Relaxed structures from a DFT study of a Si dangling bond (backed by two Si and one O) near the interface of Al2O3 on Si(001)

They can include metastable forms and reference structures, such as a clean host or a free molecule. Learned potentials proposed many of the starting structures, and made any amorphous part.

A reaction's end (Al54ClH5O93Si104), relaxed in HSE06:
257
Lattice="10.8885 0 0 0 10.8885 0 0.0498 0.3116 31.9149" pbc="T T T"
O 1.439 4.231 0.079
O 4.028 7.085 0.128
Si 0.231 5.286 0.545
Si 5.106 5.919 0.539
Si 6.009 10.419 0.509
Si 8.374 2.576 0.558
Si 10.699 0.451 0.686
Si 2.554 3.18 0.717
Si 3.035 8.243 0.728
Si 7.739 8.76 0.662
Si 6.875 1.327 1.847
Si 1.384 6.949 1.822
Si 9.564 4.158 1.89
Si 6.804 6.969 1.851
Si 9.501 9.698 1.89
Si 1.429 1.546 1.98
Si 4.113 4.332 1.985
Si 4.312 9.669 2.005
Si 2.849 0.149 3.238
Si 5.525 2.83 3.152
Si 8.208 5.587 3.168
Si 0.04 8.311 3.178
Si 0.009 2.853 3.336
Si 2.717 5.65 3.317
Si 8.215 0.132 3.354
Si 5.546 8.263 3.379
Si 6.868 4.206 4.541
Si 4.168 1.53 4.598
Si 1.394 4.24 4.648
Si 9.566 6.951 4.562
Si 1.43 9.665 4.551
Si 9.574 1.493 4.69
Si 4.116 6.949 4.677
Si 6.891 9.634 4.708
Si 5.51 5.549 5.941
Si 0.088 0.117 5.959
Si 5.502 0.152 5.987
Si 2.786 2.866 5.964
Si 8.205 2.885 5.979
Si 0.034 5.609 5.971
Si 2.761 8.331 5.979
Si 8.258 8.274 6.012
Si 1.433 1.486 7.325
Si 6.867 1.51 7.348
Si 4.16 4.213 7.313
Si 9.577 4.236 7.335
Si 6.863 6.905 7.329
Si 1.415 6.959 7.335
Si 4.128 9.676 7.339
Si 9.629 9.656 7.331
Si 2.773 0.131 8.707
Si 8.261 0.136 8.671
Si 0.057 2.851 8.671
Si 5.497 2.869 8.693
Si 2.812 5.585 8.654
Si 8.227 5.576 8.709
Si 0.076 8.318 8.704
Si 5.501 8.291 8.67
Si 4.146 1.494 10.034
Si 1.451 4.217 9.99
Si 9.592 6.968 10.038
Si 6.896 9.648 10.006
Si 9.598 1.49 10.069
Si 6.869 4.21 10.06
Si 4.155 6.929 10.055
Si 1.415 9.665 10.09
Si 5.553 0.141 11.337
Si 0.107 5.602 11.317
Si 2.771 2.843 11.372
Si 8.203 2.83 11.421
Si 5.557 5.6 11.425
Si 2.78 8.277 11.414
Si 8.235 8.313 11.416
Si 0.052 0.132 11.468
Si 9.623 4.262 12.626
Si 4.186 4.171 12.684
Si 4.216 9.659 12.657
Si 6.857 1.436 12.809
Si 1.433 1.514 12.795
Si 1.398 6.915 12.775
Si 6.933 6.953 12.827
Si 9.538 9.669 12.84
Si 10.863 2.926 14.043
Si 2.836 5.505 14.008
Si 2.903 10.994 14.026
Si 5.487 2.827 14.115
Si 8.393 5.57 14.109
Si 5.545 8.386 14.102
Si 10.885 8.262 14.158
Si 8.163 10.996 14.282
Si 7.018 4.135 15.34
Si 4.155 6.95 15.284
Si 1.473 9.674 15.303
Si 1.441 4.191 15.357
Si 4.116 1.483 15.538
Si 9.524 1.628 15.509
Si 9.588 6.925 15.679
Si 6.758 9.643 15.734
Si 0.501 0.59 16.377
Si 5.798 5.744 16.41
Si 2.163 2.29 16.553
Si 2.678 8.18 16.614
Si 0.53 5.828 16.749
Si 7.983 2.715 17.021
Si 5.602 0.443 17.082
O 1.536 7.085 17.104
Si 7.901 8.005 17.052
Cl 4.683 4.166 17.31
O 6.78 6.757 17.286
O 6.98 1.385 17.48
H 0.178 0.278 17.799
O 3.543 8.817 17.809
H 3.965 6.568 18.097
O 2.15 2.376 18.217
O 0.483 5.087 18.21
O 8.263 3.367 18.448
O 8.435 8.669 18.419
H 3.558 6.094 18.502
O 5.209 0.402 18.722
Al 1.591 0.879 19.281
Al 1.04 3.646 19.258
O 1.444 10.065 19.306
Al 7.017 0.906 19.402
Al 3.721 8.268 19.447
O 8.772 0.603 19.583
O 5.45 7.656 19.641
O 0.322 2.069 19.683
O 2.464 4.671 19.697
Al 1.129 6.064 19.794
O 5.394 4.771 19.916
O 7.916 5.619 19.884
Al 8.617 9.616 19.932
O 2.219 7.503 20.013
Al 7.631 3.787 20.143
Al 6.271 6.197 20.103
O 10.673 7.225 20.124
O 6.569 2.318 20.306
O 6.902 10.187 20.327
Al 4.429 0.239 20.402
Al 0.836 8.804 20.371
O 2.887 1.087 20.492
Al 9.814 1.593 20.625
Al 3.894 4.45 20.646
O 0.204 4.693 20.561
Al 9.116 6.631 20.733
O 4.259 9.433 20.68
O 10.136 9.632 20.818
Al 5.995 8.767 20.982
O 8.065 8.107 21.103
O 9.048 3.12 21.159
O 4.125 3.041 21.666
O 6.117 6.624 21.845
O 5.225 0.743 21.913
O 10.6 0.932 22.042
Al 2.788 1.921 22.057
Al 5.849 2.508 22.071
O 6.926 4.059 22.075
O 3.405 5.514 22.065
O 1.353 9.219 22.129
Al 10.434 4.433 22.156
O 9.079 5.689 22.259
O 1.511 3.139 22.378
Al 10.616 10.04 22.526
O 6.199 9.154 22.745
Al 4.661 6.48 22.797
O 7.356 1.674 22.911
Al 8.191 8.446 22.901
Al 6.656 10.942 22.914
Al 8.316 3.126 22.972
Al 2.165 4.651 23.009
O 0.712 5.612 23.057
Al 7.219 5.578 23.123
O 9.981 8.309 23.197
O 2.153 0.905 23.329
O 3.975 7.982 23.272
O 8.335 10.219 23.265
O 10.06 3.164 23.442
Al 2.413 8.774 23.416
Al 0.409 1.799 23.516
O 5.294 2.738 23.988
O 5.484 5.575 24.028
Al 10.892 6.994 23.954
O 7.65 7.157 23.98
O 10.728 10.836 24.248
O 7.956 4.35 24.324
Al 4.968 9.192 24.288
O 2.981 4.138 24.461
O 5.72 10.837 24.502
O 1.459 7.84 24.581
Al 4.748 4.204 24.727
O 3.186 9.768 24.721
Al 9.119 10.485 24.848
Al 2.137 0.448 25.086
Al 5.074 1.43 25.102
O 1.038 2.056 25.301
O 10.264 6.148 25.367
Al 8.871 5.068 25.604
O 3.441 1.57 25.691
Al 7.391 7.689 25.665
O 5.702 8.305 25.657
O 8.55 9.05 25.712
Al 2.325 3.14 25.865
O 8.537 0.601 26.201
Al 1.992 8.44 26.204
O 1.431 10.224 26.443
O 4.5 4.344 26.502
O 7.728 6.108 26.456
O 5.867 2.009 26.584
O 1.851 4.888 26.617
O 9.867 4.228 26.825
O 3.464 7.438 26.765
Al 0.276 5.747 26.931
Al 3.407 5.705 27.077
Al 7.349 1.37 27.2
O 0.794 7.522 27.189
Al 5.187 8.118 27.429
Al 8.226 9.761 27.369
O 2.761 2.876 27.73
Al 4.734 2.868 27.702
O 7.247 8.292 27.68
Al 0.412 10.864 27.757
Al 9.669 2.985 28.008
O 9.935 9.731 27.959
O 7.961 2.65 28.19
Al 7.618 6.595 28.179
O 7.053 10.887 28.237
O 10.618 1.527 28.341
O 5.655 6.547 28.269
O 4.689 9.427 28.397
Al 10.638 8.142 28.487
O 9.431 6.901 28.553
O 0.506 5.24 28.694
O 4.438 1.357 28.806
Al 1.905 4.205 28.811
O 3.326 5.276 28.85
O 1.803 10.953 28.942
Al 2.709 1.551 28.962
O 5.612 3.781 28.972
Al 5.457 10.752 29.142
O 7.965 5.23 29.3
Al 5.007 5.403 29.425
Al 7.295 3.643 29.547
Al 9.815 5.418 29.633
O 9.902 3.517 29.692
O 1.648 2.719 29.87
O 0.562 8.61 29.879
Al 10.865 2.089 30.18
Al 1.409 9.953 30.385
O 5.714 10.905 30.858
O 0.414 0.451 31.042
O 5.528 5.567 31.04
O 7.542 3.171 31.171
O 10.296 6.008 31.186
H 8.212 8.694 31.197
H 3.397 2.856 31.545
O 2.609 9.604 31.52
O 9.793 1.991 31.892

A reaction's end (Al54ClH3O93Si104), relaxed in HSE06:
255
Lattice="10.8885 0 0 0 10.8885 0 0.0498 0.3116 31.9149" pbc="T T T"
O 1.435 4.242 0.081
O 4.025 7.1 0.13
Si 0.227 5.298 0.544
Si 5.101 5.933 0.54
Si 6.004 10.433 0.51
Si 8.373 2.586 0.558
Si 10.696 0.46 0.689
Si 2.551 3.194 0.72
Si 3.031 8.258 0.731
Si 7.735 8.776 0.666
Si 6.867 1.345 1.847
Si 1.375 6.966 1.821
Si 9.556 4.175 1.889
Si 6.797 6.985 1.853
Si 9.494 9.714 1.897
Si 1.424 1.561 1.982
Si 4.106 4.349 1.989
Si 4.305 9.688 2.006
Si 2.843 0.168 3.243
Si 5.518 2.85 3.155
Si 8.2 5.605 3.17
Si 0.034 8.328 3.181
Si 10.89 2.872 3.335
Si 2.709 5.67 3.317
Si 8.207 0.152 3.356
Si 5.539 8.284 3.379
Si 6.856 4.229 4.547
Si 4.158 1.553 4.602
Si 1.383 4.262 4.648
Si 9.557 6.972 4.565
Si 1.42 9.687 4.555
Si 9.563 1.517 4.69
Si 4.105 6.975 4.674
Si 6.881 9.657 4.709
Si 5.495 5.579 5.942
Si 0.076 0.143 5.961
Si 5.493 0.176 5.989
Si 2.774 2.892 5.965
Si 8.195 2.909 5.982
Si 0.024 5.631 5.973
Si 8.248 8.3 6.013
Si 2.752 8.354 5.981
Si 1.417 1.516 7.327
Si 4.139 4.249 7.314
Si 9.564 4.262 7.338
Si 6.849 6.937 7.33
Si 1.403 6.985 7.337
Si 4.117 9.702 7.341
Si 9.614 9.686 7.333
Si 6.854 1.538 7.351
Si 2.761 0.161 8.702
Si 8.247 0.165 8.678
Si 0.041 2.879 8.679
Si 5.484 2.91 8.684
Si 2.789 5.614 8.668
Si 8.213 5.607 8.706
Si 0.065 8.347 8.701
Si 5.49 8.323 8.678
Si 4.128 1.541 10.016
Si 1.42 4.249 10.01
Si 9.576 7.001 10.033
Si 6.88 9.684 10.019
Si 9.581 1.52 10.079
Si 6.856 4.244 10.059
Si 4.142 6.961 10.059
Si 1.402 9.696 10.086
Si 5.538 0.21 11.324
Si 0.063 5.635 11.336
Si 2.753 2.869 11.373
Si 8.185 2.869 11.428
Si 5.545 5.631 11.427
Si 2.766 8.315 11.411
Si 8.23 8.343 11.419
Si 0.04 0.158 11.471
Si 4.19 9.74 12.625
Si 4.171 4.197 12.677
Si 9.569 4.306 12.666
Si 1.411 1.545 12.801
Si 6.839 1.488 12.822
Si 1.377 6.952 12.767
Si 6.921 6.989 12.827
Si 9.533 9.696 12.849
Si 2.874 0.137 14.041
Si 10.846 2.964 14.046
Si 2.822 5.54 13.979
Si 5.552 8.488 14.03
Si 5.46 2.87 14.142
Si 8.321 5.592 14.176
Si 10.88 8.288 14.172
Si 8.158 0.154 14.274
Si 4.163 7.048 15.152
Si 1.452 4.207 15.347
Si 1.467 9.692 15.339
Si 9.51 1.669 15.514
Si 6.914 4.177 15.453
Si 4.108 1.5 15.555
Si 9.594 6.938 15.694
Si 6.764 9.683 15.71
Si 0.485 0.618 16.386
Si 5.718 5.899 16.41
Si 2.159 2.306 16.561
Si 2.704 8.156 16.59
Si 0.548 5.821 16.753
Si 7.963 2.728 17.048
Si 7.918 8.056 17.031
Si 5.599 0.445 17.085
O 1.573 7.062 17.085
O 6.765 6.853 17.267
Cl 4.24 4.846 17.444
O 6.971 1.388 17.497
H 0.169 0.315 17.812
O 3.615 8.695 17.793
O 2.155 2.374 18.225
O 0.521 5.071 18.211
O 8.456 8.705 18.401
O 8.258 3.352 18.481
O 5.204 0.38 18.722
Al 1.604 0.854 19.279
Al 1.043 3.621 19.276
O 1.492 10.031 19.287
Al 7.022 0.878 19.41
Al 3.73 8.251 19.454
O 8.777 0.585 19.595
O 0.331 2.039 19.694
O 5.423 7.587 19.656
O 2.461 4.623 19.759
Al 1.153 6.032 19.797
O 5.462 4.683 19.934
O 7.931 5.601 19.888
Al 8.633 9.602 19.934
O 2.245 7.462 19.995
Al 6.281 6.153 20.108
O 10.697 7.204 20.122
Al 7.603 3.767 20.168
O 6.572 2.272 20.333
O 6.905 10.151 20.315
Al 4.441 0.22 20.412
Al 0.856 8.779 20.357
O 2.895 1.064 20.495
Al 9.816 1.578 20.634
Al 3.928 4.415 20.647
O 0.179 4.676 20.55
Al 9.14 6.6 20.732
O 4.277 9.411 20.677
O 10.163 9.618 20.803
Al 6.005 8.73 20.978
O 8.085 8.086 21.094
O 9.046 3.098 21.174
O 4.134 3.01 21.68
O 6.138 6.594 21.847
O 5.233 0.71 21.93
O 10.605 0.91 22.047
Al 2.787 1.903 22.056
Al 5.855 2.475 22.094
O 6.934 4.031 22.091
O 3.44 5.489 22.065
O 1.374 9.196 22.117
Al 10.444 4.406 22.159
O 9.092 5.67 22.268
O 1.511 3.123 22.373
Al 10.634 10.017 22.519
O 6.211 9.126 22.743
Al 4.682 6.461 22.804
O 7.366 1.647 22.933
Al 8.206 8.421 22.894
Al 6.666 10.913 22.922
Al 8.326 3.099 22.983
Al 2.185 4.631 22.996
O 0.731 5.594 23.044
Al 7.237 5.555 23.129
O 9.998 8.289 23.184
O 2.157 0.888 23.33
O 3.987 7.96 23.272
O 8.346 10.193 23.262
Al 2.426 8.753 23.413
Al 0.414 1.776 23.523
O 10.07 3.143 23.452
Al 10.906 6.973 23.944
O 5.304 2.716 23.996
O 5.501 5.557 24.038
O 7.666 7.138 23.981
O 10.74 10.812 24.248
O 7.969 4.329 24.332
Al 4.977 9.171 24.289
O 2.99 4.117 24.456
O 5.731 10.812 24.51
O 1.468 7.823 24.577
Al 4.757 4.185 24.728
O 3.195 9.75 24.718
Al 9.129 10.466 24.845
Al 2.146 0.43 25.087
Al 5.083 1.407 25.108
O 1.046 2.036 25.306
O 10.278 6.132 25.36
Al 8.884 5.057 25.605
O 3.449 1.551 25.692
Al 7.402 7.674 25.663
O 5.711 8.284 25.656
O 8.561 9.033 25.712
Al 2.332 3.125 25.863
O 8.544 0.584 26.197
Al 2 8.426 26.201
O 1.442 10.209 26.444
O 4.507 4.33 26.502
O 7.741 6.096 26.457
O 5.874 1.993 26.588
O 1.861 4.878 26.611
O 9.881 4.22 26.825
O 3.472 7.427 26.764
Al 0.288 5.736 26.927
Al 3.416 5.694 27.075
Al 7.359 1.358 27.198
O 0.801 7.511 27.186
Al 5.196 8.107 27.428
Al 8.234 9.751 27.367
O 2.765 2.866 27.73
Al 4.742 2.858 27.703
O 7.253 8.283 27.68
Al 0.419 10.857 27.753
Al 9.678 2.977 28.006
O 9.944 9.723 27.956
O 7.969 2.643 28.183
Al 7.626 6.587 28.178
O 7.064 10.878 28.238
O 10.624 1.519 28.34
O 5.662 6.536 28.266
O 4.699 9.419 28.393
Al 10.647 8.133 28.485
O 9.439 6.894 28.551
O 0.515 5.232 28.692
O 4.442 1.349 28.805
Al 1.913 4.196 28.812
O 3.334 5.266 28.848
O 1.804 10.948 28.944
Al 2.714 1.543 28.963
O 5.619 3.774 28.974
Al 5.465 10.745 29.14
O 7.971 5.223 29.298
Al 5.014 5.396 29.426
Al 7.303 3.636 29.541
Al 9.822 5.413 29.629
O 9.907 3.512 29.689
O 1.654 2.713 29.873
O 0.567 8.603 29.879
Al 10.869 2.085 30.179
Al 1.403 9.953 30.387
O 5.716 10.908 30.857
O 0.407 0.451 31.045
O 5.523 5.576 31.043
O 7.544 3.171 31.167
O 10.295 6.011 31.181
H 8.209 8.71 31.201
H 3.396 2.871 31.55
O 2.607 9.617 31.521
O 9.793 2.001 31.896
